r2SCAN predicts that the 11 O atoms (those within 4 Å of the defect) at an O vacancy (charge +2; the missing O was bonded to 3 In and 1 Ga; nearest metals Ga at 1.6 Å, In at 2.1 Å, In at 2.5 Å, In at 2.8 Å and In at 3.3 Å) in amorphous mixed oxide of indium, gallium and zinc in the atomic proportions 4:1:1 (remark: not checked against measurements; a learned potential made the glass; without the cell's charged background, about 0.2 eV higher per unit of positive charge) has an average initial-state O 1s core-level binding energy shift relative to the same atoms in the defect-free structure of -0.04 eV.
r2SCAN gives the 11 O atoms (those within 4 Å of the defect) at an O vacancy (charge +2; the missing O was bonded to 3 In and 1 Zn; nearest metals In at 2.4 Å, In at 2.6 Å, Zn at 2.8 Å, In at 3.2 Å and Zn at 3.3 Å) in low-density amorphous InGaZnO4 (5.24 g/cm³) (remark: not checked against measurements; a learned potential made the glass; includes a lasting rearrangement of the glass; without the cell's charged background, about 0.2 eV higher per unit of positive charge) an average initial-state O 1s core-level binding energy shift relative to the same atoms in the defect-free structure of 0.02 eV.